Calculations on rhombohedral Hf4Co2Cu (space group No. 166) with PBEsol yield a mean atomic volume of 17 Å³ per atom.